DFT results

compound & symmetry & case & method & Mn–F distance in the lowest-energy configuration found [Å] \\
\hline
cobalt & Fm$\bar{3}$m, cubic & complex of substitutional Mn_Co with off-centre F_Co, 108-atom host supercell & r2SCAN & 2.05 \\